Simulation summary

formula	symmetry	method	remark	mixing energy relative to GeTe2 and TiTe2 in the Pbcn structure [meV atom⁻¹]
TiGeTe4	P2_12_12, no. 18	MACE-MPA-0 (machine-learned potential)	doubtful: the cell and its end members may not have kept one structure	3.383
Ti3GeTe8	P2, no. 3	GGA-PBEsol	doubtful: the cell and its end members may not have kept one structure	21.63